{"formula": "Mg5Ag4Sn", "sg": "P4/mmm", "xc": "r2SCAN", "resistivity × MFP, worst axis [×10⁻¹⁶ Ω m²]": 15.7}
{"formula": "Yb2CdSb2", "sg": "Cmc21", "xc": "r²SCAN+rVV10", "resistivity × MFP, worst axis [×10⁻¹⁶ Ω m²]": 195}
{"formula": "YSc4Zn5", "sg": "P4/mmm", "xc": "r2SCAN", "resistivity × MFP, worst axis [×10⁻¹⁶ Ω m²]": 18.4}
{"formula": "Ti2Al3", "sg": "P4/m", "xc": "r2SCAN", "resistivity × MFP, worst axis [×10⁻¹⁶ Ω m²]": 16.1}
{"formula": "Mg2PdSi", "sg": "P63/mmc", "xc": "r2SCAN", "resistivity × MFP, worst axis [×10⁻¹⁶ Ω m²]": 28.8}
{"formula": "Au8Sn2Si", "sg": "C2/m", "xc": "r2SCAN", "resistivity × MFP, worst axis [×10⁻¹⁶ Ω m²]": 16.3}
{"formula": "NiCu4Zn3", "sg": "Immm", "xc": "r2SCAN", "resistivity × MFP, worst axis [×10⁻¹⁶ Ω m²]": 13.0}
{"formula": "YPd2In7", "sg": "I4/mmm", "xc": "r2SCAN", "resistivity × MFP, worst axis [×10⁻¹⁶ Ω m²]": 25.3}
{"formula": "In5Bi6", "sg": "Immm", "xc": "r²SCAN+rVV10", "resistivity × MFP, worst axis [×10⁻¹⁶ Ω m²]": 19.3}
{"formula": "CaTi4Ir5", "sg": "P4/mmm", "xc": "r2SCAN", "resistivity × MFP, worst axis [×10⁻¹⁶ Ω m²]": 15.6}
{"formula": "Pd2PtCu", "sg": "Cmmm", "xc": "r2SCAN", "resistivity × MFP, worst axis [×10⁻¹⁶ Ω m²]": 7.57}
{"formula": "Mg2CoSn2", "sg": "P21/m", "xc": "r2SCAN", "resistivity × MFP, worst axis [×10⁻¹⁶ Ω m²]": 29.4}
{"formula": "SrPd4CuIn2", "sg": "R-3m", "xc": "r2SCAN", "resistivity × MFP, worst axis [×10⁻¹⁶ Ω m²]": 23.7}
{"formula": "Y2CoGa", "sg": "P21/m", "xc": "r2SCAN", "resistivity × MFP, worst axis [×10⁻¹⁶ Ω m²]": 56.0}
{"formula": "Ni2PdZn4", "sg": "I4/mmm", "xc": "r2SCAN", "resistivity × MFP, worst axis [×10⁻¹⁶ Ω m²]": 17.8}
{"formula": "Sr3Ca4", "sg": "Immm", "xc": "r2SCAN", "resistivity × MFP, worst axis [×10⁻¹⁶ Ω m²]": 25.0, "transport spin polarisation [%]": 5}
{"formula": "ZrMn11B", "sg": "P1", "xc": "r2SCAN", "resistivity × MFP, worst axis [×10⁻¹⁶ Ω m²]": 141}
{"formula": "LaAu3Zn4", "sg": "P4/mmm", "xc": "r2SCAN", "resistivity × MFP, worst axis [×10⁻¹⁶ Ω m²]": 19.1}
{"formula": "Mn3Ni", "sg": "P4/mmm", "xc": "r2SCAN", "resistivity × MFP, worst axis [×10⁻¹⁶ Ω m²]": 10.1, "transport spin polarisation [%]": 10}
{"formula": "Ta4Mn3Ru", "sg": "Pmmm", "xc": "r2SCAN", "resistivity × MFP, worst axis [×10⁻¹⁶ Ω m²]": 25.0}
{"formula": "Sr2Rh4GeSb3", "sg": "P-4m2", "xc": "r2SCAN", "resistivity × MFP, worst axis [×10⁻¹⁶ Ω m²]": 34.6, "transport spin polarisation [%]": 5}
{"formula": "Zr5Ru4Cu", "sg": "P4/mmm", "xc": "r2SCAN", "resistivity × MFP, worst axis [×10⁻¹⁶ Ω m²]": 31.7}
{"formula": "La2MnRh2", "sg": "Immm", "xc": "r2SCAN", "resistivity × MFP, worst axis [×10⁻¹⁶ Ω m²]": 24.4}
{"formula": "Ti2FeRu2Rh3B2", "sg": "Pbam", "xc": "r2SCAN", "resistivity × MFP, worst axis [×10⁻¹⁶ Ω m²]": 63.7, "transport spin polarisation [%]": 14}